TaRu2Al [P4/mmm]; PBE; E_form: -0.66 eV per atom
In2BiBr [Imm2, No. 44]; PBEsol; E_form: -0.28 eV per atom
PbGe3 [P-6m2, No. 187]; PBEsol; E_form: 0.19 eV per atom
ZnSiN2 (zinc silicon nitride) [R3m, No. 160]; PBEsol; E_form: -0.58 eV per atom
Ti3AlGe [Pm-3m, No. 221]; WC; E_form: 0.25 eV per atom
Mg2SSe [Ima2]; PBE; E_form: -1.34 eV per atom
KLaBi [I4/mmm, No. 139]; PBE+D4; E_form: -0.46 eV per atom
Mn6GeSi [P4/mmm, No. 123]; PET-OMat-S (machine-learned potential) (remark: not the ground state); E_form: -0.23 eV per atom
AgGaSeTe [R3m, No. 160]; r2SCAN+D4 (remark: doubtful: it includes the strain energy of another functional's geometry); E_form: -0.05 eV per atom
Pt4GeSi3 [Cmc21, No. 36]; PBEsol; E_form: -0.66 eV per atom
Be2ZnCd3Te6 [P1]; WC (remark: doubtful: it includes the strain energy of another functional's geometry); E_form: -0.36 eV per atom
Pb3In2O6 [I4/mmm, No. 139]; r2SCAN; E_form: -1.28 eV per atom
ilmenite zinc metastannate; PBE; E_form: -1.51 eV per atom
Si2Ge2SSe7 [Cm, No. 8]; vdW-DF-cx; E_form: -0.35 eV per atom
SrMgOTe [Cmcm, No. 63]; revPBE+D3(BJ) (remark: doubtful: it includes the strain energy of another functional's geometry); E_form: -1.89 eV per atom
InB2AlN4 [P3m1, No. 156]; PW91; E_form: -0.54 eV per atom
Mo3Ag [Pm-3n]; SCAN (remark: doubtful: it includes the strain energy of another functional's geometry); E_form: 0.43 eV per atom
NaAg3H4 [Pmmm, No. 47]; r2SCAN; E_form: 0.21 eV per atom
NbMnGe [P-62m, No. 189]; MACE-MPA-0 (machine-learned potential); E_form: -0.37 eV per atom
CdZn5P4 [P-42m, No. 111]; LDA; E_form: 0.08 eV per atom
MgAl2ZrO6 [P4/mmm, No. 123]; PW91; E_form: -2.90 eV per atom
SrSnSe3 [Pnma, No. 62]; r2SCAN (remark: doubtful: it includes the strain energy of another functional's geometry); E_form: -1.11 eV per atom
TiMoN2 [P-6m2]; PBE (remark: doubtful: it includes the strain energy of another functional's geometry); E_form: -0.91 eV per atom
HfZrTi2O8 [P2]; r2SCAN; E_form: -3.51 eV per atom
EuHfO2Cl2 [P4mm, No. 99]; r2SCAN (remark: doubtful: it includes the strain energy of another functional's geometry); E_form: -3.03 eV per atom
CsLuScCAs [P42mc, No. 105]; PBEsol; E_form: -0.39 eV per atom
La2GeI2 [R-3m]; r2SCAN+D3(BJ); E_form: -1.66 eV per atom
Sn3Zn2O5 [R-3m, No. 166]; PBEsol; E_form: -0.97 eV per atom
LuAuGe [P63mc, No. 186]; PBE; E_form: -0.75 eV per atom
TaTiSi4 [F222, No. 22]; PET-OMat-S (machine-learned potential); E_form: -0.52 eV per atom
PdCoSi2 [P4mm, No. 99]; PBE; E_form: -0.43 eV per atom
Fe3Cu3Sn2 [P-6m2]; MACE-MPA-0 (machine-learned potential); E_form: 0.10 eV per atom